the reaction SiH3* → SiH2* + H* on Si-terminated IrSi(011) (axes b < a < c) by optB88-vdW//rev-vdW-DF2 (remark: not checked against measurements) -> reaction energy (each species adsorbed separately) -0.23 eV
elementary step CHC(O)O* + O* → CC(O)O* + OH* on Mo(321) by rev-vdW-DF2 (remark: not checked against measurements) -> reaction energy (each species adsorbed separately) 0.25 eV
TiHN* → TiN* + H* on the N/Ti-terminated TiN(100) surface by rev-vdW-DF2 (remark: this method puts whole depositions too far uphill) -> reaction energy (each species adsorbed separately) 1.04 eV
CH3CHC(O)CCHCHC* → CH3CC(O)CCHCHC* + H* on Ir(111) by rev-vdW-DF2 (remark: not checked against measurements) -> reaction energy (each species adsorbed separately) -0.09 eV
the reaction CH3NC(CH3)NC* → CH3CNCH3* + CN* on Cu(111) by r2SCAN+rVV10//rev-vdW-DF2 (remark: not checked against measurements) -> reaction energy (each species adsorbed separately) 0.16 eV
CHCHCHCH* → CHCHCHC* + H* on Ru(0001) by r2SCAN+rVV10//rev-vdW-DF2 (remark: not checked against measurements) -> reaction energy (each species adsorbed separately) -0.41 eV
Si(100)-(2×1), with one H on each dimer atom, etch step (*Ge)2(*SiH)SiH + H(g) → (*Ge)(*SiH)SiH2 + *Ge• (H• breaking the Si-Ge back bond, from the Si side; Ge in place of two of the site's Si neighbours), 1.18 nm² cell by r2SCAN+rVV10 (remark: not checked against measurements) -> reaction energy (from the separated reactants to the product) -1.16 eV
reaction Ni(CH3C(CH2)CH3)Cl* → NiCl* + CH3C(CH2)CH3* on Al/Ni-terminated NiAl(110) by rev-vdW-DF2 (remark: this method puts whole depositions too far uphill) -> reaction energy (each species adsorbed separately) 0.75 eV
scission of surface-bound CCCHCCC into surface-bound CCHCC and C2 on the Al/Ir termination of IrAl(110) by rev-vdW-DF2 (remark: not checked against measurements) -> reaction energy (each species adsorbed separately) 0.08 eV
amorphous HfO2 with 6.7 OH/nm², reaction O-H* + HfCl4 → O-HfCl3* + HCl at a full inhibitor layer of trimethoxy(phenyl)silane (bound by SiPh(OMe)3 + H* → SiC8H11O2* + CH4O; 2.5 per nm²), 1.19 nm² cell by r2SCAN+rVV10 (remark: not checked against measurements; one patch of a glass that a learned potential made; other bonds change too) -> reaction energy (from the separated reactants to the adsorbed products) 0.16 eV, reaction energy (from the separated reactants to the separated products) 0.29 eV
RhCl(PF3)2* → Rh(PF3)2* + Cl* on Rh(111) by rev-vdW-DF2 (remark: this method puts whole depositions too far uphill) -> reaction energy (each species adsorbed separately) -0.06 eV
reaction Al(C2H5)(Cp)* → Al(C2H5)* + (Cp)* on Al-terminated γ-TiAl(110) by rev-vdW-DF2 (remark: this method puts whole depositions too far uphill) -> reaction energy (each species adsorbed separately) -0.21 eV
amorphous SiO2 with 4.1 OH/nm², reaction O-H* + Ru(tmm)(CO)3 → O-Ru(CO)3(tmm·H)* (Ru(tmm)(CO)3 = tricarbonyl(trimethylenemethane)ruthenium) at a full inhibitor layer of (3-aminopropyl)triethoxysilane (bound by APTES + H* → SiC7H18NO2* + C2H6O; 1.4 per nm²), less one molecule per cell,, 1.45 nm² cell by r2SCAN+rVV10 (remark: not checked against measurements; one patch of a glass that a learned potential made; the slab has a lower form) -> reaction energy (from the separated reactants to the adsorbed products) -0.87 eV
reaction Ti(N(CH3)2)2Cl* + Al(CH3)2Cl2* → Ti(N(CH3)2)2(CH3)Cl* + Al(CH3)Cl2* on Al-terminated Al3Ti(110) by rev-vdW-DF2 (remark: this method puts whole depositions too far uphill) -> reaction energy (each species adsorbed separately) -0.25 eV
reaction Ti(CH3)2Cp2* → Ti(CH2)(CH3)Cp2* + H* on Si-terminated C54-TiSi2(111) by optB88-vdW//rev-vdW-DF2 (remark: this method puts whole depositions too far uphill) -> reaction energy (each species adsorbed separately) -0.46 eV
the reaction TiBr4* + SiCl3* → TiBr3* + SiBrCl3* on Si-terminated TiSi(210) (axes b < c < a) by RPBE//rev-vdW-DF2 (remark: this method puts whole depositions too far uphill) -> reaction energy (each species adsorbed separately) 0.72 eV